{"compound": "niobium diboride (NbB2)", "space_group": "No. 191", "system": "in the unit cell of MoB2", "method": "PBE", "density of states within about 0.2 eV of the Fermi energy [states/eV per atom]": 0.334, "mean carrier speed at the Fermi energy [10⁵ m/s]": 8.533}
{"compound": "LiCu2Al", "space_group": "No. 225", "method": "r2SCAN", "density of states within about 0.2 eV of the Fermi energy [states/eV per atom]": 0.263, "mean carrier speed at the Fermi energy [10⁵ m/s]": 11.56}